Computed values

We ran r2SCAN+U+rVV10 on W₂Br₃Cl₃ [Pmmn, #59] and found that its ΔE_f is -0.84 eV atom⁻¹. We ran HSE06 on K₂CrO₃ [Cmc2₁, #36] and found that its computed smallest valence-to-conduction band separation at the same k-point is 2.85 eV. We ran HSE06 on Cs₂Li₂HfTe₄ [C222, #21] and found that its computed band gap is 2.49 eV. We ran HSEsol on NaAgSe [P4/nmm, #129] and found that its computed smallest valence-to-conduction band separation at the same k-point is 0.85 eV, its mass density is 5.48 g/cm^3 and its E_hull (compound itself excluded from the hull) is 6 meV per atom. We ran r2SCAN+rVV10 on FrCs₃Cl₄ [Im3̄m, #229] and found that its ΔE_f is -2.32 eV atom⁻¹. We ran r2SCAN on MgNi₄Si [Cmmm, #65] and found that its shear modulus is 81 GPa and its elastic modulus is 209 GPa. We ran HSE06 with spin-orbit coupling on CaCd₂S₃ [P3̄m1, #164] and found that its E_g,dir − E_g (HSE06+SOC) is 0.25 eV and its HSE06 energy gap without minus with spin-orbit interaction is 0.02 eV. When SrCdI4 [C2/m] is calculated with r2SCAN+rVV10, the mass density is 4.83 g/cm^3, the E_hull (compound itself excluded from the hull) is 35 meV per atom and the atomization energy per atom is 2.81 eV atom⁻¹. We ran HSE06 on CuMnSI [Cc, #9] and found that its atomic volume is 25.7 A^3/atom. When Ta4V2N3 [C2/m] is calculated with r2SCAN, the mass density is 12.89 g/cm^3, the E_hull (compound itself excluded from the hull) is 30 meV per atom, the atomization energy per atom is 7.19 eV atom⁻¹ and the Fermi-level density of states is 0.32 per eV per atom. When KNaWO₄ [I4̄, #82] is calculated with HSE06, the atomic volume is 19.5 A^3/atom. We ran PBE on Ca5Sb3 [I4/mcm] and found that its ΔE_f is -0.95 eV atom⁻¹.